First-principles data

According to HSE06, TiCa$_{2}$GeO$_{6}$ (space group I4/m) (remark: doubtful: the cell and its end members may not have kept one structure) has a mixing energy relative to CaTiO$_{3}$ and CaGeO$_{3}$ in the I4/mcm structure of -21.41 meV/atom.